Computed values

Si at the Σ17 (530)[001] symmetric tilt grain boundary in bcc Mo, 1.15 solute atoms per nm² by RPBE (remark: the same calculation in r2SCAN missed its lab check) → segregation energy from its most stable site in bulk Mo (negative if bound) (most stable site) -0.57 eV